Computed values

Q: What does HSE06 hybrid DFT give for an isolated sheet of MoSSe (+3.6% uniaxial strain along the shortest lattice vector, other dimensions fixed)?
A: The calculated minimum vertical band gap is 1.811 eV.

Task: estimate the DFT-LDA result for Ba3P in P63/mcm, hexagonal (2 GPa).
Answer: electronic density of states near the Fermi level (within about 0.2 eV) 1.091 states/eV per atom